HSE03 gives bismuth on the silicon site (BiSi) in Sc6PdSi2 (P31m, No. 157) (1 out of 6) (remark: doubtful: the cells may differ in a second way, such as a distortion that only some of them made, so their differences needn't come from the stated change) a density of states within about 0.4 eV of the Fermi level of 0.889 states/eV per atom.

BLYP predicts that selenium on the sulfur site (SeS) (6-fold site) in Sc6ZrS8 (Fm-3m, No. 225) (1 out of 32) has a density of states within about 0.4 eV of the Fermi level of 0.549 states/eV per atom.